Simulation summary

According to CCSD(T) with measured sublimation enthalpies, the reaction Rh(EtCp)(chd)(g) + 35/2 H2(g) → Rh(s) + 13 CH4(g) (chd: 1,3-cyclohexadiene) has a heat of reaction at 298 K (ΔH) of -12.06 eV.
At the ωB97M(2) with measured sublimation enthalpies level, the reaction Ru(PF3)5(g) + 5/2 O2(g) → Ru(s) + 5 POF3(g) (remark: the same calculation in ωB97M-V missed its lab check) shows a heat of reaction at 298 K (ΔH) of -11.95 eV.
According to ωB97M-V with measured sublimation enthalpies and rev-vdW-DF2's formation energy of the solid, the reaction Ti(CH3CH(CH3)O)4(g) + Al(CH3CH(CH2)CH3)3(g) → TiAl(s) + 47/16 CH3C(CH2)CH3(g) + 15/4 CH3CH(CH3)OH(g) + 1/4 CH3CHCH2(g) + 1/4 CO(g) (remark: this method missed its lab check) has a heat of reaction at 298 K (ΔH) of 5.33 eV.
According to ωB97M-V with measured sublimation enthalpies and rev-vdW-DF2's formation energy of the solid, the reaction Mo(C6H6)2(g) + Si2H6(g) → MoSi2(s) + 2 C6H6(g) + 3 H2(g) (remark: this method missed its lab check) has a heat of reaction at 298 K (ΔH) of -4.07 eV.